Calculated properties

adsorbate-free Sb-terminated Si(001) surface with 2×1 periodicity, neutral S atom on Si's site, 2.36 nm² cell
functional: rev-vdW-DF2//r²SCAN+rVV10
remark: r2SCAN+rVV10 missed its lab check; its electronic state is in doubt; may include the trapping of the dopant's carrier; the dopant has lost some of that site's bonds
ΔE_seg (L9 → L2), <0 favourable: -0.70 eV

clean Si(001)-2×1, with its top layer of As, neutral Sn atom on Si's site, 2.36 nm² cell
functional: r²SCAN+rVV10
remark: this method missed its lab check
ΔE_seg (L9 → L2), <0 favourable: -0.50 eV
energy of the atom in the third layer between the dimer rows relative to the ninth layer: -0.40 eV
segregation energy from the ninth to the fourth atomic layer (between the dimer rows), negative if favourable: -0.28 eV
segregation energy from the ninth to the fourth atomic layer (under a dimer row), negative if favourable: 0.22 eV
E(layer 6) − E(layer 9): -0.01 eV

Ge(001) surface with a 2×1 surface unit cell and H termination, neutral S atom on Ge's site, 1.28 nm² cell
functional: RPBE//r²SCAN+rVV10
remark: r2SCAN+rVV10 missed its lab check
ΔE_seg (L9 → L2), <0 favourable: -0.38 eV
segregation energy from the ninth to the fourth atomic layer (between the dimer rows), negative if favourable: -0.18 eV
segregation energy from the ninth to the fourth atomic layer (under a dimer row), negative if favourable: 0.11 eV
E(layer 6) − E(layer 9): 0.02 eV
segregation energy from the 9th atomic layer to the surface layer, with the displaced H of that site given off as ½ H₂, negative if favorable: -1.28 eV

clean Si(001)-2×1, calculated in a cell of four dimers, neutral N atom on Si's site, 1.18 nm² cell
functional: rev-vdW-DF2//r²SCAN+rVV10
remark: r2SCAN+rVV10 missed its lab check; includes a rearrangement of the surface; the dopant has lost some of that site's bonds
ΔE_seg (L9 → L2), <0 favourable: -1.19 eV